First-principles data

CH$_3$NCO(ads) → CH$_3$N(ads) + CO(ads) on Ru(10$\bar{1}$1); RPBE//rev-vdW-DF2 (remark: not checked against measurements); ΔE of reaction with adsorbates at infinite separation: -1.29 eV
Al–Br scission in adsorbed Al(CH$_3$CH(CH$_2$)CH$_3$)3Br yielding surface-bound Al(CH$_3$CH(CH$_2$)CH$_3$)3 and Br fragments on Al/Sc-terminated Al$_3$Sc(111); rev-vdW-DF2 (remark: this method puts whole depositions too far uphill); ΔE of reaction with adsorbates at infinite separation: -0.36 eV
the reaction TiI3* → TiI2* + I* on Si/Ti-terminated C54-TiSi2(131) (axes a < b < c); rev-vdW-DF2 (remark: this method puts whole depositions too far uphill); ΔE of reaction with adsorbates at infinite separation: -0.24 eV
p(2×2) asymmetric-dimer structure of clean Si(100), reaction Si3H8 → SiH(SiH3)2* + H*, A = 1.18 nm² per cell; HSE06-D3(BJ)//r2SCAN+rVV10 (remark: not checked against measurements); energy of the adsorbed products relative to the separated reactants: -2.65 eV
clean (110) surface of tungsten, reaction SiMe3(NHSiMe3) → SiMe3* + NHSiMe3* (SiMe3(NHSiMe3) = hexamethyldisilazane), A = 1.13 nm² per cell; optB88-vdW//r2SCAN+rVV10 (remark: not checked against measurements); energy of the adsorbed products relative to the separated reactants: -2.05 eV
reaction SiH2N(C(CH3)(NCH(CH3)2))(CH(CH3)2)* → iPr-amd* + SiH2* on Ni/Si-terminated NiSi(010) (axes b < a < c), iPr-amd: N,N'-diisopropylacetamidinate; r2SCAN+rVV10//rev-vdW-DF2 (remark: not checked against measurements); ΔE of reaction with adsorbates at infinite separation: -0.78 eV
(CH3)2NNH2* → CH3N(CH3)NH* + H* on Hf/N-terminated HfN(100); r2SCAN+rVV10//rev-vdW-DF2 (remark: not checked against measurements; the program warned about an electronic state); ΔE of reaction with adsorbates at infinite separation: -1.16 eV
SiH$_3$N(CH$_3$)$_2$(ads) → N(CH$_3$)$_2$(ads) + SiH$_3$(ads) on Mo(321); r2SCAN+rVV10//rev-vdW-DF2 (remark: not checked against measurements); ΔE of reaction with adsorbates at infinite separation: -1.16 eV